DFT results

amorphous In-Ga-Zn oxide (In:Ga:Zn = 1:1:2), O atom (bonded to 1 In and 2 Ga; 3.69 Å from the defect) at interstitial H (charge -1; as a hydroxyl; nearest metals Ga at 2.4 Å, In at 2.6 Å, Zn at 2.9 Å, Ga at 3.1 Å and Ga at 3.3 Å) | r2SCAN (remark: not checked against measurements; a learned potential made the glass; metals trap two of the electrons, and in HSE06 such forms are almost never as stable as charge +1; includes a lasting rearrangement of the glass; without the cell's charged background, about 0.2 eV higher per unit of positive charge; with the core hole its sign may differ) | initial-state O 1s binding-energy shift (relative to its element's mean in the defect-free film): 0.14 eV | initial-state O 1s binding-energy shift (relative to the same atom without the defect): -0.02 eV